First-principles data

r2SCAN with independent particles and HSE06's gap gives La3YO6 (C2/m) (gap: HSE06, wavelength: 420, thickness: 500) a spread of the onset of absorption between polarisations of 0.10 eV, an absorption coefficient at 420 nm of 0.00 per μm, a limiting solar efficiency of a film 500 nm thick of 0.0 %, an electronic permittivity by independent particles of 4.09 and a Abbe number of 39.1.
r2SCAN+U gives Mg3VO4 (I4132) a bulk modulus of 172 GPa.